Simulation summary

PBE predicts that Pr4SbO4I (Cmmm) (remark: 4f levels left out) has a calculated minimum direct band gap of 1.36 eV.
HSE06 predicts that MoSCl (F4̄3m) has a calculated minimum direct band gap of 1.83 eV.
HSE06 predicts that lead selenide (PbSe) (P4/m) has a calculated minimum direct band gap of 0.52 eV. As measured, PbSe (rocksalt, Fm-3m) has a smallest direct gap of 0.29 eV (300 K, direct).
HSE06 gives CsTlF₃ (cesium thallium fluoride) (Fm3̄m) a calculated minimum direct band gap of 3.75 eV.
PBE predicts that CuFeF₅ (copper iron fluoride) (C2/c) has a calculated minimum direct band gap of 1.12 eV.
HSE06 predicts that Cs₂Na₂PbTe₄ (cesium sodium lead telluride) (P4₂/mcm) has a calculated minimum direct band gap of 1.10 eV.
r2SCAN+U gives Cs2CaCoO4 (Pmn21) a calculated minimum direct band gap of 2.00 eV.
PBE+U predicts that CaCoSi2O6 (C2/c) has a calculated minimum direct band gap of 3.34 eV.
HSE06 predicts that Na₂CaBiH (sodium calcium bismuth hydride) (P4/mmm) has a calculated minimum direct band gap of 1.97 eV, a D_calc of 4.34 g/cm3 and an energy relative to the most stable decomposition products of 28 meV atom⁻¹.
HSE06 gives intermetallic TiAuIn (F4̄3m) a calculated minimum direct band gap of 1.16 eV.
r2SCAN+U gives CoAlF6 (P-1) a calculated minimum direct band gap of 2.34 eV.
HSEsol gives CuPN2 (I-42d) a calculated minimum direct band gap of 3.65 eV and a D_calc of 5.42 g/cm3.